Computed values

| formula | space group | functional | remark | bulk over shear modulus | longitudinal sound speed [km/s] | transverse sound speed [km/s] | mean sound speed [km/s] | Debye temperature [K] | minimum lattice thermal conductivity [W/(m K)] |
|---|---|---|---|---|---|---|---|---|---|
| CrPd5P | P4/mmm | r²SCAN | metallic, and in good metals electrons carry most of the heat | 2.83 | 5.07 | 2.49 | 2.79 | 338 | 0.92 |